Calculated properties

an N dangling bond (backed by two Si and one Al) with added F near the interface of Si3N4 on the polar faces of Al0.25Ga0.75N, 1.1 Å into the amorphous Si3N4 from interface 1, the metal face, (0001), of Al0.25Ga0.75N against Si3N4 by HISS (remark: one site in one model; the site was built around H, so may be tight; a lower structure may be missing; the passivant doesn't stay bonded at the defect; the defect moves or rebonds away from this site; not checked against measurements) → fluorine binding energy (positive when bound, relative to the free atom) for a charge-conserving reaction at q = -1 1.93 eV, binding energy relative to an isolated F atom with the Fermi level at midgap of Al0.25Ga0.75N (positive = bound) 1.93 eV, binding energy relative to an isolated F atom with the Fermi level at the conduction band minimum of Al0.25Ga0.75N (positive = bound) 4.13 eV
O vacancy with added F near the Al2O3/In0.5Ga0.5As(110) interface, 0.3 Å into the amorphous Al2O3 from interface 1, the upper (110) face of In0.5Ga0.5As against Al2O3 by HISS (remark: one site in one model; includes a wider rearrangement of the stack; not checked against measurements) → fluorine binding energy (positive when bound, relative to the free atom) for a charge-conserving reaction at q = 0 3.63 eV, binding energy relative to an isolated F atom with the Fermi level at midgap of In0.5Ga0.5As (positive = bound) 4.42 eV, binding energy relative to an isolated F atom with the Fermi level at the conduction band minimum of In0.5Ga0.5As (positive = bound) 4.00 eV
•N≡Ga2Al dangling bond with an added F, near the interface of SiO2 on polar-face Al0.25Ga0.75N, 1.1 Å into the Al0.25Ga0.75N from interface 2, the N face, (000-1), of Al0.25Ga0.75N against SiO2 by DFT-HSE06 (remark: one site in one model; the site was built around H, so may be tight; a lower structure may be missing; the passivant doesn't stay bonded at the defect; the defect moves or rebonds away from this site; not checked against measurements) → fluorine binding energy (positive when bound, relative to the free atom) for a charge-conserving reaction at q = -1 1.75 eV, binding energy relative to an isolated F atom with the Fermi level at the conduction band minimum of Al0.25Ga0.75N (positive = bound) 3.09 eV